DFT results

Cd6SSe5 in Cmmm, neutral V_Cd defect (site 2 of 4), 24-atom cell by HSEsol => DOS near EF (about ±0.4 eV) 0.464 states/eV per atom
312 MAX phase Hf3C2Sn, Bi_Sn defect, 1 in 6 by r2SCAN => DOS near EF (about ±0.4 eV) 0.252 states/eV per atom
Ti5TaRu6 in Immm, neutral Ta-on-Ru antisite (next to 2 Ta and 6 Ti), 24-atom cell by HISS (remark: doubtful: the average over energy may be far from the value at the Fermi level itself, and can even change the other way) => DOS near EF (about ±0.4 eV) 0.240 states/eV per atom
TaV3Pt8Ni4 in I222 by N12 => DOS near EF (about ±0.4 eV) 0.945 states/eV per atom, largest local magnetic moment (spin contribution) 0.001 Bohr magnetons
Ta2Nb3VC3 in P3m1, neutral Nb_Ta defect (site 2 of 2), 36-atom cell by PBEsol => DOS near EF (about ±0.4 eV) 0.483 states/eV per atom
CeAg2In in Fm-3m by TASK => DOS near EF (about ±0.4 eV) 0.766 states/eV per atom, spin polarisation near the Fermi level 51.45 %, largest local magnetic moment (spin contribution) 0.899 Bohr magnetons [lab value: ordered moment 0.97 μB (L21 type (Heusler), for Ce, 2.2 K, neutron diffraction)]
Zr4NbGa3 in I4/mcm, Ta_Zr defect, 12.5% Ta by r²SCAN+SOC => DOS near EF (about ±0.4 eV) 0.847 states/eV per atom
famatinite Cu3SbS4 in I-42m by v2-sregTM => DOS near EF (about ±0.4 eV) 0.310 states/eV per atom
HfTa2NbN4 in P3m1, neutral Hf-on-Nb antisite, 32-atom cell by MS-PBEl => DOS near EF (about ±0.4 eV) 0.230 states/eV per atom
Ti2NbSn in P4/mmm by HSE06 => DOS near EF (about ±0.4 eV) 0.671 states/eV per atom
BaMgAu2Ga in I-4m2 by HSE06 => DOS near EF (about ±0.4 eV) 0.447 states/eV per atom
Au in Fm-3m by optPBE-vdW => DOS near EF (about ±0.4 eV) 0.303 states/eV per atom
L12 Ni3Ge in Pm-3m, Pb_Ge defect, 1 in 8 by LDA => DOS near EF (about ±0.4 eV) 0.738 states/eV per atom
NiCu2In in P4/mmm, neutral Cu-on-Ni antisite, 32-atom cell by HSE03 => DOS near EF (about ±0.4 eV) 0.345 states/eV per atom
BaMg6Ag3Au in P-6m2 by vdW-DF3-opt1 => DOS near EF (about ±0.4 eV) 0.530 states/eV per atom
BaMgPt2Zn in I-4m2, neutral V_Mg defect, 25-atom cell by EV93 => DOS near EF (about ±0.4 eV) 0.333 states/eV per atom
Zr3O in R-3c, Nb_Zr defect, 1 in 24 by HSE06 => DOS near EF (about ±0.4 eV) 0.374 states/eV per atom
UPtGa5 in P4/mmm, Al_Ga defect (12-fold site), 20% Al by PBEsol (remark: not the ground state) => DOS near EF (about ±0.4 eV) 0.980 states/eV per atom, spin polarisation near the Fermi level 32.98 %, total magnetization of the cell 0.715 Bohr magnetons, largest local magnetic moment (spin contribution) 0.678 Bohr magnetons
TiNb2Ge6 in C222 by optB86b-vdW => DOS near EF (about ±0.4 eV) 0.334 states/eV per atom
Hf4Ti3CN6 in R3m, Sn_Ti defect (site 1 of 3), 16.7% Sn by LDA => DOS near EF (about ±0.4 eV) 0.299 states/eV per atom
HfZr2 in P-62m, Ta substituting for Zr (next to 6 Hf and 6 Zr), 25% Ta by HSE06 => DOS near EF (about ±0.4 eV) 0.873 states/eV per atom
Ge7Si4C3 in R3m by r²SCAN+SOC => DOS near EF (about ±0.4 eV) 0.072 states/eV per atom
MnFeSi2 in P4/mmm, neutral V_Fe defect, 32-atom cell by r2SCAN (remark: doubtful: the cells may be in different spin or electronic states, so their differences needn't come from the stated change) => DOS near EF (about ±0.4 eV) 0.527 states/eV per atom, total magnetization of the cell 5.741 Bohr magnetons
W2TiSi2C5 in R3m, N_C defect (site 3 of 5), 1 in 20 by PBEsol => DOS near EF (about ±0.4 eV) 0.414 states/eV per atom
MgZr12Al3 in P4/mmm, Ge substituting for Al (site 1 of 2), 1 in 6 by r2SCAN => DOS near EF (about ±0.4 eV) 0.872 states/eV per atom
CaLaIr4As4 in P4/mmm by OFR2 => DOS near EF (about ±0.4 eV) 0.484 states/eV per atom
TcBr3 in Pmmn by HSE06 => DOS near EF (about ±0.4 eV) 0.421 states/eV per atom
B19 WIr in Pmma by PBEsol => DOS near EF (about ±0.4 eV) 0.625 states/eV per atom
ZrZnInAl in Pmmm by LDA => DOS near EF (about ±0.4 eV) 0.284 states/eV per atom
Nb5B2As in Fmmm, neutral B vacancy, 32-atom cell by PBEsol => DOS near EF (about ±0.4 eV) 0.426 states/eV per atom
Pt2Sn3 in P63/mmc by MS-B86bl => DOS near EF (about ±0.4 eV) 0.319 states/eV per atom
Sc5SbBi4 in Immm, neutral V_Bi defect (site 1 of 2), 30-atom cell by PBEsol => DOS near EF (about ±0.4 eV) 0.340 states/eV per atom